First-principles data

Task: estimate the HSEsol result for a (010)-oriented slab of MnCa2O4 (approximately 14 Å thick, indexed in the ordered unit cell, with Pb on the outermost Ca sites).
Answer: ionization potential (IP) 5.82 eV

Q: What does PBEsol give for a (11-20) slab of Ag2CaS2 (P-3m1) (6.2 Å slab)?
A: The ionization potential (IP) is 4.67 eV.

Task: estimate the r2SCAN result for a (100) slab of Ruddlesden-Popper ZrBa2O4 (I4/mmm) (10.4 Å slab).
Answer: ionization potential (IP) 3.86 eV

Task: estimate the SCAN+rVV10 result for a (110)-oriented slab of In2Cs2As2S (approximately 12 Å thick, indexed in the ordered unit cell, with Tl on the outermost Cs sites).
Answer: ionization potential (IP) 5.00 eV

Task: estimate the HSE06+D3(BJ) result for a 2D slab of P (P-3m1) (2-layer).
Answer: ionization potential (IP) 6.10 eV

Task: estimate the rMS-RPBEl result for the (010) surface of Ge3Si (Pmc21) (13.7 Å film, hydrogen-capped).
Answer: ionization potential (IP) 4.26 eV

Task: estimate the PBEsol result for a (010) slab of Al2Ge2O7 (P2_1/c) (4.8 Å slab).
Answer: ionization potential (IP) 7.60 eV

Task: estimate the HSE06+D3(BJ) result for a sheet of NbSe2IBr (P-1) (1 layer).
Answer: ionization potential (IP) 5.78 eV

Q: What does HSE06+D3(BJ) give for a 2D slab of SnZrSe4 (Cmc2_1) (1-layer-thick film)?
A: The ionization potential (IP) is 5.38 eV.

Q: What does r2SCAN give for a Se dopant on a Te site (Se_Te) (site 2 of 6) in a sheet of Bi5SbS3Te6 (site fraction 1/12) (remark: doubtful: the cells may differ in a second way, such as a distortion that only some of them made, so their differences needn't come from the stated change)?
A: The ionization potential (IP) is 5.42 eV.

Q: What does r2SCAN+D3(BJ) give for a (010) slab of Zn2Ag2TeO6 (C2/m) (9.2 Å slab)?
A: The ionization potential (IP) is 5.34 eV.

Task: estimate the LDA result for a (11-20) slab of Ti3MgO6 (R-3) (10.3 Å slab).
Answer: ionization potential (IP) 4.51 eV

Q: What does HISS+SOC give for a (110) slab of AgYS2 (C2/m) (11.5 Å slab)?
A: The ionization potential (IP) is 6.35 eV.

Q: What does PBEsol give for a (110) slab of CsBr2 (I4/mmm) (6.9 Å slab)?
A: The ionization potential (IP) is 5.63 eV.

Q: What does HSE06 give for a (100) slab of HgCd4SeTe4 (Imm2) (9.1 Å slab)?
A: The ionization potential (IP) is 5.80 eV.

Task: estimate the TASK result for the (101) surface of KTlSe2 (I4/mcm) (13.2 Å film).
Answer: ionization potential (IP) 5.06 eV

Q: What does HSE06 give for a (010) slab of Na5Cl4Br (C2/m) (4.0 Å slab)?
A: The ionization potential (IP) is 7.23 eV.

Q: What does mBEEF give for a (110) slab of Sn3Pb3SeTe5 (P2/m) (11.6 Å slab)?
A: The ionization potential (IP) is 4.62 eV.

Q: What does PBEsol give for a (11-20) slab of HgBeS2 (R3m) (9.3 Å slab)?
A: The ionization potential (IP) is 5.74 eV.

Q: What does PBEsol give for a (101) slab of WCaO4 (I4_1/a) (9.5 Å slab)?
A: The ionization potential (IP) is 6.14 eV.

Q: What does LDA give for a 2D slab of MgCaP2Se6?
A: The ionization potential (IP) is 6.36 eV.

Task: estimate the LDA result for a 2D slab of PtS2 (P6_3mc) (1-layer-thick film).
Answer: ionization potential (IP) 6.53 eV

Q: What does vdW-DF3-opt1 give for a (11-20) slab of PtZnLa2O6 (R-3) (11.4 Å slab)?
A: The ionization potential (IP) is 5.64 eV.

Task: estimate the EV93 result for the (010) surface of Cd3SSeTe (Cc) (11.3 Å film).
Answer: ionization potential (IP) 5.23 eV

Q: What does r2SCAN+D3(BJ) give for a (001) slab of HfBa2O4 (I4/mmm) (13.3 Å slab)?
A: The ionization potential (IP) is 3.83 eV.

Task: estimate the PBEsol result for a (10-10) slab of Sn3CdSe4 (R-3m) (4.8 Å slab).
Answer: ionization potential (IP) 4.59 eV

Task: estimate the PBEsol+D3 result for a 2D slab of InBiTe3 (P2_1/m) (2-layer).
Answer: ionization potential (IP) 4.86 eV

Q: What does HSE06 give for a (001) slab of aragonite CaCO3 (11.9 Å slab)?
A: The ionization potential (IP) is 6.20 eV.

Task: estimate the r2SCAN result for the (100) surface of AcZnAsO (P4/nmm) (8.3 Å film).
Answer: ionization potential (IP) 3.75 eV

Task: estimate the r2SCAN result for a (010) slab of Ti2V2O7 (P-1) (10.0 Å slab).
Answer: ionization potential (IP) 5.56 eV

Q: What does r2SCAN+D3(BJ)-ATM+SOC give for a 2D slab of Sn3S5Se (P31m) (2-layer) (remark: doubtful)?
A: The ionization potential (IP) is 6.76 eV.

Task: estimate the PBEsol result for a (100) slab of Sn2Pt2NbSc (Pmn2_1) (8.8 Å slab).
Answer: ionization potential (IP) 4.22 eV